| compound | space group | system | method | remark | result |
|---|---|---|---|---|---|
| HfTaC2 | R-3m | +0.8% uniaxial strain along [1-100] | PET-OMAD-S (machine-learned potential) | - | elastic strain energy 0.830 meV/atom; σ_uniaxial (tensile > 0) 2.896 GPa |
| Li13Sn5 | P-3m1, No. 164 | +0.8% uniaxial strain along [1-100] | PET-OMAD-S (machine-learned potential) | - | elastic strain energy 0.157 meV/atom; σ_uniaxial (tensile > 0) 0.367 GPa |
| Pb4SnS3Te2 | I4mm, No. 107 | +2% uniaxial strain along [110] | LDA | - | elastic strain energy 4.287 meV/atom; σ_uniaxial (tensile > 0) 2.425 GPa |
| SrZrO3 | Imma | -2.4% biaxial strain in the (001) plane | rigid-ion Morse (force field) | - | elastic strain energy 15.57 meV/atom; mean in-plane stress σ_∥ (positive = tensile) -7.624 GPa |
| 10H-SiC | P3m1 | +1.2% uniaxial strain along [1-100] | GFN1-xTB (tight binding) | - | elastic strain energy 1.766 meV/atom; σ_uniaxial (tensile > 0) 4.176 GPa |
| ZrTi3O8 | P2/m | -2% biaxial strain in the (010) plane | PBEsol | - | elastic strain energy 10.21 meV/atom; mean in-plane stress σ_∥ (positive = tensile) -7.647 GPa |
| ZnHgSSe | Pmm2, No. 25 | +3% biaxial strain in the (001) plane, other dimensions held | SCAN | - | elastic strain energy 18.21 meV/atom; mean in-plane stress σ_∥ (positive = tensile) 3.681 GPa |
| Sn2GeTe3 | P-3m1 | -1% uniaxial strain along [0001] | PBEsol | doubtful | elastic strain energy 0.348 meV/atom |